First-principles data

crystal, space group, system, theory, remark, result, lab value
orthorhombic TaMoRuCo5, Amm2, -, DFT (r2SCAN), -, unit-cell edge length a 4.129 Å; unit-cell parameter b 5.164 Å; c-axis lattice parameter 8.960 Å; density 11.69 g cm⁻³; average nearest-neighbor distance ⟨d_NN⟩ 2.485 Å; average nearest-neighbor distance around Co (CN = 12) 2.558 Å, -
ZrNiCu4, F-43m, -, DFT (r2SCAN), -, unit-cell edge length a 6.776 Å, -
monoclinic AlPSe3, C2/m, "point defect Sn_P, 1 in 6", r2SCAN+D3(BJ), -, unit-cell edge length a 17.60 Å; unit-cell parameter b 3.503 Å; c-axis lattice parameter 9.493 Å; mean dopant-site bond length (CN = 3) 2.676 Å; volume change per atom 0.164 %, -
PdGeS3, -, "point defect Fe_Pd in a sheet, 1 in 4", DFT (PBEsol), -, unit-cell edge length a 3.444 Å; unit-cell parameter b 5.886 Å; mean dopant-site bond length (CN = 4) 2.250 Å, -
monoclinic ZnSe (zinc selenide), Cm, "point defect Mg_Zn (site 3 of 6), 1 in 18", DFT (r2SCAN), -, unit-cell edge length a 6.956 Å; unit-cell parameter b 4.016 Å; c-axis lattice parameter 19.84 Å; mean dopant-site bond length (CN = 4) 2.545 Å; volume change per atom 0.842 %, -
orthorhombic RbBaBr3, Pmmn, "point defect Sr_Rb, 1 in 6", hybrid DFT (HSE06), -, unit-cell edge length a 4.970 Å; unit-cell parameter b 8.006 Å; c-axis lattice parameter 10.10 Å; mean dopant-site bond length (CN = 2) 3.047 Å; volume change per atom -2.687 %, -
tetragonal PtPd4Ni4, I4/mmm, "point defect Au_Ni, 1 in 12", DFT (r2SCAN), -, unit-cell edge length a 8.116 Å; c-axis lattice parameter 3.713 Å; mean dopant-site bond length (CN = 12) 2.726 Å; volume change per atom 2.599 %, -
TaVMo2O11, R3m, -, HSE06+D3, -, unit-cell edge length a 5.501 Å; c-axis lattice parameter 25.25 Å; density 4.515 g cm⁻³; average nearest-neighbor distance ⟨d_NN⟩ 1.757 Å; average spacing between adjacent layers 8.418 Å, -
Heusler TaCo2Al, -, -, DFT (PBEsol), -, unit-cell edge length a 5.889 Å; density 10.60 g cm⁻³; average nearest-neighbor distance ⟨d_NN⟩ 2.550 Å; average nearest-neighbor distance around Co (CN = 8) 2.550 Å, a = 5.927 Å (L2_1 (Heusler))
cubic Ta3Zn2N, P4_132, -, DFT (r2SCAN), -, unit-cell edge length a 6.951 Å, -
rhombohedral Mg2MoInO6, R3, "point defect Ca_Mg (site 1 of 2), 1 in 8", DFT (r2SCAN), -, unit-cell edge length a 5.285 Å; c-axis lattice parameter 14.05 Å; mean dopant-site bond length (CN = 6) 2.281 Å; volume change per atom 2.205 %, -
monoclinic LaIrO4, P2_1/c, -, DFT (r2SCAN), -, unit-cell edge length a 7.625 Å; unit-cell parameter b 5.578 Å; c-axis lattice parameter 7.589 Å; density 8.296 g cm⁻³; average nearest-neighbor distance ⟨d_NN⟩ 2.014 Å; cell angle beta (conventional cell) 101.5 deg, -
tetragonal RuAl2, I4/mmm, "point defect Mg_Al, 1 in 18", DFT (r2SCAN), -, unit-cell edge length a 3.124 Å; c-axis lattice parameter 8.507 Å; mean dopant-site bond length (CN = 14) 2.821 Å; volume change per atom 0.938 %, -
monoclinic Sn7Si5, Pm, -, DFT (r2SCAN), -, unit-cell edge length a 7.468 Å; unit-cell parameter b 4.319 Å; c-axis lattice parameter 10.53 Å, -
trigonal NaTi15Al8N8, P3m1, -, DFT (r2SCAN), -, unit-cell edge length a 5.989 Å; c-axis lattice parameter 13.67 Å, -
monoclinic Zr3Se4Te2, C2/m, -, r2SCAN+D3(BJ), -, unit-cell edge length a 19.99 Å; unit-cell parameter b 3.857 Å; c-axis lattice parameter 6.453 Å; density 5.639 g cm⁻³; average nearest-neighbor distance ⟨d_NN⟩ 2.725 Å; cell angle beta (conventional cell) 90.44 deg, -
RuCo2Cu, P4/mmm, "Fe substituting for Cu, 1 in 8", DFT (PBEsol), doubtful, unit-cell edge length a 3.606 Å; c-axis lattice parameter 3.540 Å; mean dopant-site bond length (CN = 12) 2.515 Å; volume change per atom -0.716 %, -
tetragonal NbPt2, I4/mmm, -, DFT (r2SCAN), -, unit-cell edge length a 3.400 Å; c-axis lattice parameter 8.424 Å; density 16.47 g cm⁻³; average nearest-neighbor distance ⟨d_NN⟩ 2.749 Å; smallest interatomic separation 2.739 Å, -
tetragonal FeCu4S4, I-42m, "point defect Sn_Fe, 1 in 4", DFT (r2SCAN), -, unit-cell edge length a 5.365 Å; c-axis lattice parameter 10.71 Å; mean dopant-site bond length (CN = 4) 2.449 Å; volume change per atom 2.893 %, -
hexagonal MgZr6Sn, P-6m2, "point defect Ga_Sn, 1 in 6", DFT (r2SCAN), -, unit-cell edge length a 6.315 Å; c-axis lattice parameter 5.158 Å; mean dopant-site bond length (CN = 12) 3.113 Å; volume change per atom -0.625 %, -
Sn6AsTe3S2, C2/m, -, DFT (r2SCAN), -, unit-cell edge length a 7.429 Å; unit-cell parameter b 12.95 Å; c-axis lattice parameter 7.404 Å; density 6.110 g cm⁻³; average nearest-neighbor distance ⟨d_NN⟩ 2.945 Å; cell angle beta (conventional cell) 109.7 deg, -
rhombohedral Mn3Si (trimanganese silicide), R-3m, -, DFT (r2SCAN), -, unit-cell edge length a 5.137 Å; c-axis lattice parameter 6.291 Å; density 6.683 g cm⁻³; average nearest-neighbor distance ⟨d_NN⟩ 2.568 Å; average nearest-neighbor distance around Si (CN = 12) 2.568 Å, Mn3Si (β): density 6.6 g/cm³ (high-temperature form)
1T-VS2, P-3m1, "Sb substituting for V, 1 in 9", r2SCAN+D3(BJ), -, unit-cell edge length a 3.336 Å; c-axis lattice parameter 5.682 Å; mean dopant-site bond length (CN = 6) 2.472 Å; volume change per atom 5.229 %, -
WCo5Pt6, Cmmm, -, DFT (r2SCAN), -, unit-cell edge length a 3.800 Å; unit-cell parameter b 11.42 Å; c-axis lattice parameter 7.586 Å; density 16.64 g cm⁻³; average nearest-neighbor distance ⟨d_NN⟩ 2.670 Å; smallest interatomic separation 2.659 Å, -